{"formula": "bare Ti(0001)", "case": "ordered monolayer of the phosphonic acid C4H11O3P (R-PO(OH)2 → RPO3H* + ½ H2, R = butyl), 4.49 molecules per nm², 1 per cell", "xc": "BEEF-vdW on rev-vdW-DF2 geometries", "remark": "not checked against measurements; r2SCAN+rVV10's magnetism here may be an artefact", "work function of the surface without the monolayer [eV]": 4.53}